Calculated properties

Calculations on ordered PbSe₀.₅S₀.₅ (R3̄m) (temperature: 300) with derived from AMSET without the carriers' screening of phonons (r²SCAN's bands fitted to HSE06's, with spin-orbit coupling), and from the phonons' Boltzmann equation (r²SCAN+rVV10) yield a peak figure of merit with holes at 600 K for the lattice scaled from 300 K of 0.56.
With derived from AMSET without the carriers' screening of phonons (r²SCAN's bands fitted to HSE06's, with spin-orbit coupling), and from the phonons' Boltzmann equation (r²SCAN), we obtain for N₂WZn (P6₃/mmc) a peak figure of merit with holes at 600 K for the lattice scaled from 300 K of 0.060.
With derived from AMSET without the carriers' screening of phonons (r²SCAN's bands fitted to HSE06's, with spin-orbit coupling), and from the phonons' Boltzmann equation (r²SCAN+rVV10), we obtain for Cd₂HgMgSe₄ (I4̄2m) a peak figure of merit with holes at 600 K for the lattice scaled from 300 K of 0.54.
With derived from AMSET without the carriers' screening of phonons (r²SCAN's bands fitted to HSE06's, with spin-orbit coupling), and from the phonons' Boltzmann equation (r²SCAN), we obtain for Zn2AuAlTe4 (I-42m) (temperature: 600, bands: hse06, carriers: holes, doping: 19) a peak figure of merit with holes at 600 K for the lattice scaled from 300 K of 0.87.
Calculations on ZrSn2Se4 (Pbam) with derived from AMSET without the carriers' screening of phonons (r²SCAN's bands fitted to HSE06's, with spin-orbit coupling), and from the phonons' Boltzmann equation (r²SCAN+rVV10) yield a peak figure of merit with holes at 600 K for the lattice scaled from 300 K of 0.39.
With derived from AMSET without the carriers' screening of phonons (r²SCAN's bands fitted to HSE06's, with spin-orbit coupling), and from the phonons' Boltzmann equation (r²SCAN), we obtain for stannite Ag2ZnSiSe4 (I-42m) (temperature: 300) a peak figure of merit with holes at 600 K for the lattice scaled from 300 K of 0.95.
Calculations on CdSb₃Zn₂ (P2₁/c) (temperature: 300) with derived from AMSET without the carriers' screening of phonons (r²SCAN's bands fitted to HSE06's, with spin-orbit coupling), and from the phonons' Boltzmann equation (r²SCAN) yield a peak figure of merit with holes at 600 K for the lattice scaled from 300 K of 1.22.
With derived from AMSET without the carriers' screening of phonons (r²SCAN's bands fitted to HSE06's, with spin-orbit coupling), and from the phonons' Boltzmann equation (r²SCAN), we obtain for As₄Mg₃NaNb (P4̄3m) (temperature: 300) a peak figure of merit with holes at 600 K for the lattice scaled from 300 K of 0.25.
Calculations on Cd₂HgSb₄Zn (P2₁) (temperature: 300) with derived from AMSET without the carriers' screening of phonons (r²SCAN's bands fitted to HSE06's, with spin-orbit coupling), and from the phonons' Boltzmann equation (r²SCAN) yield a peak figure of merit with holes at 600 K for the lattice scaled from 300 K of 1.64.
Calculations on delafossite CuO₂Rh (temperature: 300) with derived from AMSET without the carriers' screening of phonons (r²SCAN's bands fitted to HSE06's, with spin-orbit coupling), and from the phonons' Boltzmann equation (r²SCAN+U) yield a peak figure of merit with holes at 600 K for the lattice scaled from 300 K of 0.070.
With derived from AMSET without the carriers' screening of phonons (r²SCAN's bands fitted to HSE06's, with spin-orbit coupling), and from the phonons' Boltzmann equation (r²SCAN), we obtain for Ga₂IrZn (P4₂nm) (temperature: 300) a peak figure of merit with holes at 600 K for the lattice scaled from 300 K of 0.45.
Calculations on chalcopyrite As₂BeSn (I4̄2d) with derived from AMSET without the carriers' screening of phonons (r²SCAN's bands fitted to HSE06's, with spin-orbit coupling), and from the phonons' Boltzmann equation (r²SCAN) yield a peak figure of merit with holes at 600 K for the lattice scaled from 300 K of 0.15.
With derived from AMSET without the carriers' screening of phonons (r²SCAN's bands fitted to HSE06's, with spin-orbit coupling), and from the phonons' Boltzmann equation (r²SCAN+rVV10), we obtain for Cu₂GeMgTe₄ (I4̄2m) a peak figure of merit with holes at 600 K for the lattice scaled from 300 K of 0.57.
Calculations on Ag₂AlInTe₄ (I4̄) (temperature: 300) with derived from AMSET without the carriers' screening of phonons (r²SCAN's bands fitted to HSE06's, with spin-orbit coupling), and from the phonons' Boltzmann equation (r²SCAN) yield a peak figure of merit with holes at 600 K for the lattice scaled from 300 K of 0.77.
With derived from AMSET without the carriers' screening of phonons (r²SCAN's bands fitted to HSE06's, with spin-orbit coupling), and from the phonons' Boltzmann equation (r²SCAN+rVV10), we obtain for BiMg₃N (P6₃/mmc) (temperature: 600, bands: hse06, carriers: holes, doping: 19) a peak figure of merit with holes at 600 K for the lattice scaled from 300 K of 0.19.
Calculations on LaWN3 (R3c) (temperature: 300) with derived from AMSET without the carriers' screening of phonons (r²SCAN's bands fitted to HSE06's, with spin-orbit coupling), and from the phonons' Boltzmann equation (r²SCAN) yield a peak figure of merit with holes at 600 K for the lattice scaled from 300 K of 0.19.
Calculations on AgCu₇P₁₆ (P1) (temperature: 300) with derived from AMSET without the carriers' screening of phonons (r²SCAN's bands fitted to HSE06's, with spin-orbit coupling), and from the phonons' Boltzmann equation (r²SCAN) yield a peak figure of merit with holes at 600 K for the lattice scaled from 300 K of 3.55.
Calculations on MgTe₂ (magnesium ditelluride) (Pbca) (temperature: 600, bands: hse06, carriers: holes, doping: 19) with derived from AMSET without the carriers' screening of phonons (r²SCAN's bands fitted to HSE06's, with spin-orbit coupling), and from the phonons' Boltzmann equation (r²SCAN+rVV10) yield a peak figure of merit with holes at 600 K for the lattice scaled from 300 K of 0.49.
With derived from AMSET without the carriers' screening of phonons (r²SCAN's bands fitted to HSE06's, with spin-orbit coupling), and from the phonons' Boltzmann equation (r²SCAN), we obtain for AgCu₂Se₄Ta (P4̄2m) (temperature: 300) a peak figure of merit with holes at 600 K for the lattice scaled from 300 K of 0.59.
With derived from AMSET without the carriers' screening of phonons (r²SCAN's bands fitted to HSE06's, with spin-orbit coupling), and from the phonons' Boltzmann equation (r²SCAN), we obtain for CuAu-ordered CuInS2 (P-4m2) a peak figure of merit with holes at 600 K for the lattice scaled from 300 K of 0.37.
With derived from AMSET without the carriers' screening of phonons (r²SCAN's bands fitted to HSE06's, with spin-orbit coupling), and from the phonons' Boltzmann equation (r²SCAN+rVV10), we obtain for GaGe2AsTe6 (R3) (temperature: 300) a peak figure of merit with holes at 600 K for the lattice scaled from 300 K of 0.89.
With derived from AMSET without the carriers' screening of phonons (r²SCAN's bands fitted to HSE06's, with spin-orbit coupling), and from the phonons' Boltzmann equation (r²SCAN), we obtain for Al₂Au₃CuGa₂Te₈ (P4̄) (temperature: 600, bands: hse06, carriers: holes, doping: 19) a peak figure of merit with holes at 600 K for the lattice scaled from 300 K of 2.42.
Calculations on spinel cadmium indium selenide (temperature: 300) with derived from AMSET without the carriers' screening of phonons (r²SCAN's bands fitted to HSE06's, with spin-orbit coupling), and from the phonons' Boltzmann equation (r²SCAN+rVV10) yield a peak figure of merit with holes at 600 K for the lattice scaled from 300 K of 0.35.
Calculations on HgIn2Te4 (R3) (temperature: 300) with derived from AMSET without the carriers' screening of phonons (r²SCAN's bands fitted to HSE06's, with spin-orbit coupling), and from the phonons' Boltzmann equation (r²SCAN+rVV10) yield a peak figure of merit with holes at 600 K for the lattice scaled from 300 K of 0.66.